{"formula": "amorphous InGaZnO₄ generated with a cooling rate of 3 K/ps", "case": "O atom (bonded to 2 Ga and 1 Zn at 1.80 to 1.99 Å), quenched sample no. 4, free of defects", "xc": "HSE06 on r²SCAN geometries", "remark": "such values missed their lab check; a learned potential made the glass", "¹⁷O NMR quadrupolar coupling parameter C_Q [MHz]": 5.30}